Simulation summary

zinc-blende GaAs (F-43m), B on As's site, charge -2 by HSE → distance from B to Ga (the 4 nearest Ga) 2.09 Å, stretching force constant between B and Ga (the 4 nearest Ga) 7.7 eV/Å²